Simulation summary

Cu3In3O8 (space group P21/c) | r2SCAN+rVV10 | K_0: 148 GPa
Rb2PdF6 (space group P63mc, No. 186) | r2SCAN+rVV10 | net spin moment: 0.0 Bohr magnetons per atom
NaScGe2O6 (space group C2/c, No. 15) | MPB, on r2SCAN with the gap of HSE06 | minimum wavelength for anomalous GVD in a waveguide: 639 nm
La2Ni2Te (space group P-6m2, No. 187) | r2SCAN+rVV10 | K_0: 73 GPa